DFT results

We ran ωB97X-D3(BJ) on the pre-reaction complex of the gas-phase oxidative addition RhCl3 + N2H4 → Rh(NH2)2Cl3 (singlet state) and found that its length of the N-N bond cleaved in the reaction is 1.42 Å, its Mayer bond order of the nitrogen–nitrogen bond that breaks during the reaction is 1.08, its Rh···N separation for the shorter bond made in the reaction is 1.94 Å, its bond order from Mayer analysis of the shorter Rh–N bond formed on going from reactants to products is 0.82, its Rh–N distance for the longer bond formed in the reaction is 2.80 Å and its rhodium–nitrogen Mayer bond order for the longer bond formed during the reaction is 0.12.